DFT results

4H-SiC (P63mc), Pb on C's site, 4H polytype, hexagonal (h) C site, neutral, 1e20 defects/cm³, averaged over directions | HSE06 (partly with r2SCAN force constants) + T-matrix and Boltzmann transport (remark: the same calculation in r2SCAN missed its lab check; from a small supercell, whose images affect the defect strongly) | LTC at 300 K with the defect modelled solely by its mass difference ΔM: 133 W/mK | lattice thermal conductivity at 300 K with defect scattering from force-constant changes only: 283 W/mK
wurtzite AlN (P63mc), Si on Al's site, charge +1, no free-carrier scattering, 1e20 defects/cm³ | r2SCAN + T-matrix and Boltzmann transport (remark: this method missed its lab check on dopants that give free carriers; the defect's scattering is probably a little low) | κ_L (⊥ c, 300 K): 317 W/mK | κ_L ∥ c at 300 K: 289 W/mK
wurtzite gallium nitride (P6₃mc), Se_N center, q = +1, defect density 1×10²⁰ cm⁻³, without phonon-carrier scattering, orientational average | r2SCAN + T-matrix and Boltzmann transport (remark: this method missed its lab check on dopants that give free carriers; the defect's scattering is probably a little low) | lattice thermal conductivity at 300 K with defect scattering from force-constant changes only: 156 W/mK
zincblende boron nitride, Sb_B center, 1 × 10²⁰ cm⁻³ defects in the +1 charge state, 1 unpaired electron each, excluding scattering by free carriers | r2SCAN + T-matrix and Boltzmann transport (remark: this method missed its lab check on dopants that give free carriers; leaves out scattering by the defect's spin or reorientation) | LTC at 300 K with the defect modelled solely by its mass difference ΔM: 328 W/mK
sapphire (aluminum oxide), W_Al center, q = +3, defect density 1×10²⁰ cm⁻³, without phonon-carrier scattering, orientational average | r2SCAN + T-matrix and Boltzmann transport (remark: this method missed its lab check on dopants that give free carriers; the defect's scattering is probably a little low) | lattice thermal conductivity at 300 K with defect scattering from force-constant changes only: 30.5 W/mK
cubic boron arsenide, Ni_B center, charge state -1, 2 unpaired electrons, free-carrier scattering neglected | r2SCAN + T-matrix and Boltzmann transport (remark: this method missed its lab check on dopants that give free carriers; leaves out scattering by the defect's spin or reorientation) | κ_L at 300 K with 1 × 10¹⁷ defects/cm³: 1410 W/mK | phonon thermal conductivity at 300 K and a defect density of 1 × 10¹⁸ cm⁻³: 1150 W/mK | lattice thermal conductivity κ_l (300 K, 1e19 defects/cm³): 459 W/mK | κ_ph (T = 300 K, N_def = 1 × 10²⁰ cm⁻³): 90.4 W/mK
wurtzite indium nitride, H_N center, q = +2, defect density 1×10²⁰ cm⁻³, without phonon-carrier scattering, orientational average | r2SCAN + T-matrix and Boltzmann transport (remark: this method missed its lab check on dopants that give free carriers; rough, as an atom is too loosely held to be harmonic) | LTC at 300 K with the defect modelled solely by its mass difference ΔM: 116 W/mK
zinc-blende AlP (F-43m), Ge on P's site, charge -1, no free-carrier scattering, 1e20 defects/cm³ | PBEsol (partly with r2SCAN force constants) + T-matrix and Boltzmann transport (remark: the same calculation in r2SCAN missed its lab check on dopants that give free carriers; the defect's scattering is probably a little low) | lattice thermal conductivity at 300 K with defect scattering from force-constant changes only: 70.5 W/mK
zincblende gallium arsenide, Mg_Ga center, defects of charge -1 at 1 × 10²⁰ cm⁻³, no scattering by free electrons or holes | r2SCAN + T-matrix and Boltzmann transport (remark: this method missed its lab check on dopants that give free carriers; the defect's scattering is probably a little low) | lattice thermal conductivity at 300 K with defect scattering from force-constant changes only: 31.0 W/mK
wurtzite beryllium oxide, N_O center, q = -1, defect density 1×10²⁰ cm⁻³, without phonon-carrier scattering, orientational average | HSE06 (partly with r2SCAN force constants) + T-matrix and Boltzmann transport (remark: the same calculation in r2SCAN missed its lab check on dopants that give free carriers; the change in the bonds probably reaches beyond the atoms calculated) | LTC at 300 K with the defect modelled solely by its mass difference ΔM: 377 W/mK
corundum-type gallium(III) oxide, Y_Ga center, charge state 0, defect concentration 1×10²⁰ cm⁻³, orientational average | PBEsol (partly with r2SCAN force constants) + T-matrix and Boltzmann transport (remark: the same calculation in r2SCAN missed its lab check) | κ_ph at 300 K for a 20 nm phonon-boundary scattering length: 5.30 W/mK | κ_ph at 300 K for a 100 nm phonon-boundary scattering length: 7.86 W/mK | κ_ph at 300 K for a 1000 nm phonon-boundary scattering length: 11.3 W/mK
beta-silicon nitride, Ta_Si center, defects of charge +1 at 1 × 10²⁰ cm⁻³, no scattering by free electrons or holes | HSE06 (partly with r2SCAN force constants) + T-matrix and Boltzmann transport (remark: the same calculation in r2SCAN missed its lab check on dopants that give free carriers; the defect's scattering is probably a little low; this method makes the pure crystal's conductivity far too high) | κ_L (⊥ c, 300 K): 45.6 W/mK | κ_L ∥ c at 300 K: 87.8 W/mK